First-principles data

[r2SCAN on HSE06 geometries] aluminum nitride, defect pair of Li at the Al position and Be at the Al position (Li_Al–Be_Al), charge -1, spin 1, about C1 symmetry, nucleus: Al with 4 N at 1.87 to 1.91 Å, 4.58 Å from the atom with the most spin (remark: the isotropic part lacks core polarization): isotropic ²⁷Al hyperfine coupling a = -12.2 MHz, axial ²⁷Al hyperfine coupling b (A∥ = a + 2b) = 0.36 MHz
[DD-PBE0 on HSE06 geometries] theta-alumina, defect pair of Hf at the Al position and Hf at the Al position (Hf_Al–Hf_Al), charge +1, spin 1/2, on the Al site with 6 O at a mean 1.93 Å and the Al site with 6 O at a mean 1.93 Å, about Cs symmetry, nucleus: Al with 4 O at 1.74 to 1.78 Å, 3.25 Å from the atom with the most spin, mean of 2 alike (remark: the isotropic part lacks core polarization): isotropic ²⁷Al hyperfine coupling a = 8.77 MHz, axial ²⁷Al hyperfine coupling b (A∥ = a + 2b) = 0.49 MHz